DFT results

compound	space group	case	method	remark	substitution energy E_sub [eV]
Al3Au8	No. 167	lead-for-aluminum substitution (site 3 of 3), site fraction 1/12	optPBE-vdW	doubtful: it includes the strain energy of another functional's geometry	1.52
Ba2MgGa4Al3	C222	Pb substituting for Ga (site 3 of 3), 1 in 12	HSE06 hybrid DFT	-	0.13
Sc3YSb4	No. 65	zirconium-for-scandium substitution (site 1 of 2), site fraction 1/12	r2SCAN+rVV10	doubtful: it includes the strain energy of another functional's geometry	0.64
In2AgNi3	No. 187	silicon-for-indium substitution (6-fold site), site fraction 1/12	PET-OMat-S (machine-learned potential)	-	-0.16